Calculated properties

Nb1 Re2 Sc1 Ta2 [Cm] was studied in PBE, where its average distance from Nb to its 6 nearest neighbors equals 2.695 angstrom and its average distance from Ta to its 6 nearest neighbors equals 2.899 angstrom.
C3 Nb1 Ta2 [Immm] was studied in PBEsol, where its average distance from Nb to its 6 nearest neighbors equals 2.232 angstrom.
wolframite-type ScNbO4 [P2/c] was studied in PBEsol, where its average distance from Nb to its 6 nearest neighbors equals 2.002 angstrom.
Ti2TaNbO8 [C222] was studied in PBE, where its average distance from Nb to its 6 nearest neighbors equals 2.017 angstrom.
Nb1 O8 Ta1 Ti1 V1 [Cm] was studied in LDA, where its average distance from Nb to its 6 nearest neighbors equals 2.003 angstrom and its average distance from Ta to its 6 nearest neighbors equals 1.980 angstrom.
Within PBEsol, In1 Li1 N4 Nb1 Ta1 [F222] is found to have an average distance from Nb to its 6 nearest neighbors of 2.183 angstrom.
Within PBEsol, Nb1 O10 Ta2 V1 [Pm] is found to have an average distance from Nb to its 6 nearest neighbors of 1.982 angstrom and an average distance from V to its 6 nearest neighbors of 1.945 angstrom.
NbWMoReS8 [Pmm2] was studied in r2SCAN+rVV10, where its average distance from Nb to its 6 nearest neighbors equals 2.447 angstrom.
Nb1 O8 P2 Ta1 [Immm] was studied in PBEsol, where its average distance from Nb to its 6 nearest neighbors equals 2.098 angstrom.
Within PBE+D3(BJ), TaNbW2Se7Te [Cm] is found to have an average distance from Nb to its 6 nearest neighbors of 2.585 angstrom and an average distance from Ta to its 6 nearest neighbors of 2.613 angstrom.
Cr2 Nb1 O8 Ta1 [Imm2] was studied in PBEsol, where its average distance from Nb to its 6 nearest neighbors equals 1.988 angstrom.